First-principles data

crystal; case; method; remark; result
O-vacancy complex with 2 N in place of 2 neighboring O, near the interface between amorphous La2O3 and the amorphous SiO2 beneath it; 1.8 Å deep in a-La2O3, measured from interface 1; HISS; "one site in one model; involves a charge at which two N have bonded as N2 or its anion; the defect moves or rebonds away from this site; includes a wider rearrangement of the stack; an unsure charge correction; the same calculation in HSE06 missed its lab check"; "+6/+5 trap level above the valence band edge of amorphous La2O3 2.51 eV; +5/+4 trap level above the valence band edge of amorphous La2O3 3.03 eV; +4/+2 trap level above the valence band edge of amorphous La2O3 3.25 eV; +2/0 trap level above the valence band edge of amorphous La2O3 4.03 eV"
V_O near the a-La2O3/a-HfO2 interface; a-HfO2 side, 5.4 Å from interface 1, site with 3 Hf nearest neighbors; HISS; "one site in one model; the glass itself may hold the carrier; not converged with the cell's size; a lower structure may be missing; the same calculation in HSE06 missed its lab check"; +2/0 trap level above the valence band edge of amorphous La2O3 4.40 eV